First-principles data

At the SevenNet-0 (machine-learned potential) level, Zn2CdGe3As6 (C2) shows a frequency of the lowest Γ-point optical mode (negative values denote imaginary frequencies) of 49.91 cm⁻¹.

According to HISS, NbWRu6Si4 (I4/mmm) (+1% axial strain in the [001] direction) has a computed electronic band gap of 0.00 eV.

According to PET-OMAD-S (machine-learned potential), Ga2B2As3Sb (Cm) has a shear sound speed (polycrystalline) of 3.021 km/s and a θ_D from the mean sound velocity of 375.2 K.

According to SCAN, HfFeIrIn (F-43m) (remark: doubtful: the gap is so narrow that the bands may be crossed or inverted) has a computed electronic band gap of 0.12 eV.

According to r2SCAN+rVV10, YPtAg (Cmcm) has an average volume per atom of 20.1 Å³/atom.

At the hybrid DFT (HSE06) level, BeZnSe2 (I-42d) (cell parameters taken from BeCdSe2) shows a computed direct gap E_g,dir of 2.888 eV.

At the DFT (PBEsol) level, Y3LuZn2In2 (I4mm) shows an enthalpy of formation of -0.45 eV/atom.

At the WC level, MgYAlSi2 (P3m1) shows a density of states N(E) averaged over approximately E_F ± 0.2 eV of 0.187 states/eV per atom.

According to DFT (r2SCAN), LaFe2 (Fd-3m) has an average volume per atom of 18.0 Å³/atom.

According to DFT-LDA, Cd2HgZnS4 (P-4m2) (remark: without LO-TO splitting) has a highest Γ-point phonon frequency of 308 cm⁻¹.

At the HSE06+D3(BJ) level, Sb2Se2Te (R3m) (uniaxial strain ∥ [0001]: +1%, transverse dimensions constant) shows a computed electronic band gap of 0.49 eV.

According to DFT (r2SCAN), B2AsSb (P-4m2) (-2.25% axial strain in the [001] direction) has a unit-cell edge length a of 3.567 angstrom, a c of 4.930 angstrom, a density of 5.778 g/cm³, an average nearest-neighbor distance of 2.141 angstrom, a shortest B–neighbor distance in the first coordination shell of 2.112 angstrom and a d_max from B to its first coordination shell of 2.227 angstrom.

According to r2SCAN+SOC, MnCoPtNi (Pmmm) (-1.5% equibiaxial strain in (001)) has a magnetic moment per atom of 1.69 μB/atom.

According to GW (G0W0@HSE06), Sr2PbO4-type cadmium stannate has a computed direct gap E_g,dir of 2.200 eV.

According to rSCAN, V4GaGe (P4/mmm) (remark: doubtful: it includes the strain energy of another functional's geometry) has an enthalpy of formation of -0.30 eV/atom.

At the MACE-MPA-0 (machine-learned potential) level, Ir3Ni (R-3m) (remark: without LO-TO splitting) shows a highest Γ-point phonon frequency of 225 cm⁻¹.

At the DFT (PBEsol) level, Mg4CuAg2 (R-3m) shows an enthalpy of formation of -0.11 eV/atom.

According to hybrid DFT (HSE06), Mg2ScCu3 (P4/mmm) (cell parameters taken from Mg2ScPd3) has a computed electronic band gap of 0.00 eV.

According to BLYP+D3, ordered AlTeCl0.5Br0.5 (Cm) has a frequency of the lowest Γ-point optical mode (negative values denote imaginary frequencies) of 38.04 cm⁻¹.

According to hybrid DFT (HSE06), NbPdPt (I4mm) (remark: doubtful: differences from other cells or methods may come from unequal k-meshes, smearings or other settings; without LO-TO splitting) has a highest Γ-point phonon frequency of 207 cm⁻¹.

At the vdW-DF3-opt2 level, ordered Zn0.5Cd0.25Hg0.25S0.75Se0.25 (Pm) shows an enthalpy of formation of -0.61 eV/atom.

According to DFT (PBEsol), Hf3ZrTi2Au3Cu3 (Cmm2) (uniaxial strain ∥ [001]: +2.4%, transverse dimensions constant) has a frequency of the lowest Γ-point optical mode (negative values denote imaginary frequencies) of 52.90 cm⁻¹.

At the SCAN level, CaYIr2Ga (Imm2) (+3% shear strain between [001] and [100]) shows a density of states N(E) averaged over approximately E_F ± 0.2 eV of 0.524 states/eV per atom.

According to G0W0+BSE, cesium hexafluoroiodate(V) (R-3) (+2% equibiaxial strain in (10-10)) has a ground-state direct-exciton binding energy of 2.368 eV, an E_X (lowest bright state) of 5.083 eV and a n_BSE(589 nm) of 1.572.

At the DFT (r2SCAN) level, Sr2RuZnO6 (C2/m) shows a density of states N(E) averaged over approximately E_F ± 0.2 eV of 0.420 states/eV per atom, a near-E_F spin polarization of 100 % and a highest spin magnetic moment among all atomic sites of 1.210 Bohr magnetons.

At the hybrid DFT (HSE06) level, LaPt2Cu2 (P4/mmm) shows a computed electronic band gap of 0.00 eV.

According to rVV10, Hf2ZrS3Te3 (P3m1) has a B_0 of 32 GPa.

According to DFT (r2SCAN), Fe2AlSi (P4/mmm) (-2.4% equibiaxial strain in (100)) has an average volume per atom of 10.5 Å³/atom.

According to DFT (PBEsol), In4SbPBi2 (I-4) (remark: without LO-TO splitting) has a highest Γ-point phonon frequency of 289 cm⁻¹.

According to DFT (r2SCAN), Cs2Ni2CoS4 (Fmmm) has an enthalpy of formation of -0.88 eV/atom.

At the PET-OMat-S (machine-learned potential) level, Co6ZnGaSi4 (P6/mmm) shows an average volume per atom of 13.0 Å³/atom.

According to DFT (r2SCAN), HfNb2 (Cmcm) (cell parameters taken from TiNb2) has a density of states N(E) averaged over approximately E_F ± 0.2 eV of 1.110 states/eV per atom.